Simulation summary

| crystal | case | functional | remark | band composition (share of the assigned motion) [%] |
|---|---|---|---|---|
| low-cristobalite SiO2(101) (single-silanol coverage: 4.9 nm⁻²) | band of the bend of NH bonded to Hf and N (the lower in wavenumber of 2 such; one mode per cell) at the reacting site after the step O-HfCl3* + Me2NNH2 → O-HfCl2(NHNMe2)* + HCl (earlier: HfCl4 binds at O-H and loses Cl as HCl), A_cell = 1.6 nm² | r²SCAN+rVV10 | the product may have lower forms; less sure, as it couples to atoms that were held | 78 |